Simulation summary

## layered perovskite MoSr2O4
PBEsol results
density of electronic states g(E) within roughly 0.2 eV on either side of the Fermi level: 0.359 states/eV per atom